Q: What does r2SCAN+rVV10 give for polar orthorhombic (Pca21) ZrO2 (clamped to the polar phase's (111) plane at 0% biaxial strain, in its own lowest orientation) (remark: not checked against measurements)?
A: The ΔE relative to the polar Pca2_1 film is 0.0 meV per formula unit.

Task: estimate the RPBE//r2SCAN+rVV10 result for the reaction HfCl4 → HfCl3* + Cl* (dissociative adsorption) on Ru(0001), with a quarter layer of O in hcp hollows (2×2) (1.01 nm² cell) (remark: not checked against measurements).
Answer: adsorption energy of the reactant before it reacts (negative values mean binding) -0.32 eV and reaction energy relative to the separated reactants -0.31 eV

Q: What does transition-state theory on RPBE//r2SCAN+rVV10 give for the reaction C2H4(g) → C2H4* (addition to dangling bonds; one C atom bonds to each site) at neighbouring atoms of two dimers in one row (bare Ge and bare Ge) on clean Ge(001)-2x1 (2.56 nm² cell) (remark: r2SCAN+rVV10 missed its lab check on barriers)?
A: The log10 of the reaction rate per free site in s⁻¹ from the gas at 1 Torr and 300 °C is -0.7, the log10 of the reaction rate per free site in s⁻¹ from the gas at 1 Torr and 400 °C is -0.3 and the log10 of the reaction rate per free site in s⁻¹ from the gas at 1 Torr and 500 °C is 0.0.

Task: estimate the CCSD(T)//ωB97X-D3(BJ) result for the ionizing collision of an electron with a free AsBr₃ molecule producing AsBr₂ + Br⁺ + 2e (remark: not checked against measurements).
Answer: thermochemical onset at 0 K 14.15 eV